According to a collision-limit estimate on CCSD(T)//PBE0-D3(BJ), the gas-phase reaction IrCp(chd) → IrCp + chd (chd: 1,3-cyclohexadiene) (remark: not checked against measurements) has a log10 of an upper bound on the high-pressure rate constant in s⁻¹ at 200 °C of -31.4, a log10 of an upper bound on the high-pressure rate constant in s⁻¹ at 300 °C of -22.3 and a log10 of an upper bound on the high-pressure rate constant in s⁻¹ at 400 °C of -15.9.
According to HSE06 on r²SCAN geometries, a Zn atom (bonded to 4 O at 1.85 to 2.04 Å) in In-Ga-Zn oxide (amorphous, 1:3:2 metal atomic ratio) (undefected host, quenched structure no. 4) (remark: such values missed their lab check; a learned potential made the glass; the sign means little, as η is near 1) has a ⁶⁷Zn NMR quadrupolar coupling parameter C_Q of -30.6 MHz.
According to transition-state theory on PBEsol, a single Ru adatom at a B-type step on Ru(0001) (remark: the same calculation in r2SCAN+rVV10 missed its lab check on barriers; functionals disagree on its spin) has a downhill hop rate across the step edge, per path, 25 °C of 23 s⁻¹, a downhill hop rate across the step edge, per path, 100 °C of 3900 s⁻¹, a downhill hop rate across the step edge, per path, 250 °C of 1.3e+06 s⁻¹ and a downhill hop rate across the step edge, per path, 400 °C of 3.4e+07 s⁻¹.
At the ωB97M-V/C-PCM//B3LYP-D4 with no outer waters and a literature proton hydration energy level, the aqueous half-reaction [Cu(C4H4O6)(H2O)3] + e⁻ ⇌ [Cu(C4H4O6)(H2O)2]⁻ + H2O (ligand, in any protonation state: L-tartrate) (remark: the same calculation in ωB97M-V/SMD missed its lab check) shows a standard electrode potential vs SHE of 0.19 V.
According to optB88-vdW//r²SCAN+rVV10, the reaction [C4H7O]* + Mo(PhEt)2 → [C4H7O]Mo(PhEt)* + PhEt (Mo(PhEt)2 = bis(ethylbenzene)molybdenum) at a full inhibitor layer of butanal (bound by butanal → C4H7O* + ½ H2; 5.9 per nm²), less one molecule per cell, on bare Mo(110) (1.54 nm² cell) (remark: not checked against measurements) has an E(separated products) − E(separated reactants) of 2.15 eV.
At the RPBE//r²SCAN+rVV10 level, the removal of one surface atom as AlBr3(g) on aluminum (110) surface, bare before adsorption, with 4.4 × 10¹⁴ Br atoms/cm² adsorbed (0.90 nm² slab cell) (remark: not checked against measurements; an upper bound) shows a removal energy of the most easily removed site found, with surface species providing any ligands of 0.77 eV.
At the PBEsol ΔSCF on r²SCAN+rVV10 geometries level, an Al atom (in C2H5Al; bonded to C, and to 3 O of the surface) of reacted AlEt3 (split into C2H5Al (on O) and 2 × C2H5 (on Al)) on clean α-Al2O3(0001) slab (adsorbate coverage of 0.73 per nm²) (remark: its lab check passed, but had no case like this; other products may be lower) shows an Al 2p3/2 BE shift from the substrate signal of 0.13 eV.
According to PBEsol on r²SCAN geometries, 1/2[1-11](011) slip in copper dialuminide (I4/mcm) (d = 1.19 Å between the atomic planes on either side of the cut) (remark: not checked against measurements) has an unstable SFE with out-of-plane relaxation only of 957 mJ/m².
At the a collision-limit estimate on ωB97M-V//PBE0-D3(BJ) level, the gas-phase reaction [Zn(CF3)2]2 → 2 Zn(CF3)2 (remark: not checked against measurements; the dimer is a loose pair) shows a log10 of an upper bound on the high-pressure rate constant in s⁻¹ at 200 °C of 12.3.
According to ωB97M-V//ωB97X-D3(BJ), the dipolar dissociation (DD) channel e⁻ + InCl2(OSiH3) → Cl⁻ + [InCl(OSiH3)]⁺ + e⁻ (gas phase) (remark: not checked against measurements) has a 0 K thermochemical limit for the reaction of 8.01 eV.
At the r²SCAN+rVV10 level, the reaction Hf(NMe2)4 → Hf(NMe2)3* + NMe2* (Hf(NMe2)4 = tetrakis(dimethylamido)hafnium) at a full inhibitor layer of diethyl sulfide (bound by Et2S → C4H9S* + ½ H2; 2.7 per nm²), less one molecule per cell, on bare Cu(111) surface (in-plane cell area 1.48 nm²) (remark: an unconfirmed saddle; the inhibitors move aside, over an unknown barrier) shows a d_TS(Hf–N), reacting atoms of 3.05 angstrom, a d_TS(Hf–Cu), reacting atoms of 2.90 angstrom and a d_TS(N–Cu), reacting atoms of 2.02 angstrom.
At the rev-vdW-DF2 level, dissociation of adsorbed MoOCl2 into MoCl2* and O* on Si-terminated Mo5Si3(110) shows a d_TS(Mo-O), breaking bond of 2.44 angstrom, a ν_imag of the transition state (magnitude, slab frozen) of 246 cm⁻¹, a net Bader charge of the adsorbate at the transition state of -2.05 e and a zero-point vibrational energy correction to the forward reaction barrier of -0.04 eV.
According to r²SCAN, an extra O atom in amorphous Ta2N (in one cell, at the highest saddle of the easiest endless path, with nearby atoms Ta 1.95, Ta 2.00, Ta 2.00 Å away) (remark: a learned potential made the glass) has an imaginary vibrational frequency of O in the fixed host (lowest of three modes) of 233 cm⁻¹, an intermediate of the three vibrational eigenfrequencies of the O atom in a static host of 607 cm⁻¹ and a highest of the three normal-mode frequencies of oxygen in a rigid host of 690 cm⁻¹.
According to PBEsol on r²SCAN geometries, Cr interstitial at the (111) CTB in elemental silicon (Fd-3m) (charge state +1) (remark: not checked against measurements) has a ΔE_seg, most favourable site in the fault, negative values favouring segregation of -0.008 eV.
According to rev-vdW-DF2//r²SCAN+rVV10, the reaction Si-H* + SiMe3(NMe2) → Si-SiMe3* + HNMe2 (SiMe3(NMe2) = (dimethylamino)trimethylsilane) on Si0.5Ge0.5(100)-(2×1), with one H on each dimer atom (1.22 nm² cell) (remark: r2SCAN+rVV10 missed its lab check on barriers; one random arrangement of the alloy) has an activation barrier relative to the adsorbed state of 1.14 eV and a transition-state energy relative to the separated reactants of 0.69 eV.
At the HSE06 on r²SCAN geometries level, an O atom (bonded to 2 In, 1 Ga and 1 Zn at 1.89 to 2.27 Å) in a-InGaZnO4 (undefected host, quenched structure no. 7) (remark: such values missed their lab check; a learned potential made the glass) shows a ¹⁷O quadrupolar coupling constant C_Q of -1.71 MHz.